First-principles data

Calculations on a surface Ru atom (bonded to 9 Ru, and to Cl of the adsorbate; 1.2 Å below the adsorbate-free surface's top heavy atom; one of 3 alike) beside reacted SiHCl3 (split into Cl2Si (on O and Ru), H (on Ru) and Cl (on Ru)) on Ru(0001) slab with an ordered (2×2) overlayer of O adatoms in threefold hcp positions (¼ monolayer) (at a coverage of 0.99/nm²) with RPBE ΔSCF on r2SCAN+rVV10 geometries (remark: its lab check passed, but had no case like this; other products may be lower) yield a core-level Ru 3d5/2 binding energy (from the Fermi level, calibrated to one measured line) of 279.75 eV and a core-level Ru 3d5/2 binding-energy shift (relative to the substrate's own line) of -0.25 eV.

With r2SCAN ΔSCF on r2SCAN+rVV10 geometries, we obtain for a surface Ru atom (bonded to 6 Al and 4 Ru, and to F of the adsorbate; level with the adsorbate-free surface's top heavy atom; one of 2 alike) beside reacted F2 (split into 2 × F (on Al and Ru)) on bare RuAl (110) substrate (at a coverage of 1.00/nm²) (remark: its lab check passed, but had no case like this; its calibration, in a metal, may not carry over; other products may be lower) a core-level Ru 3d5/2 binding energy (from the Fermi level, calibrated to one measured line) of 278.54 eV.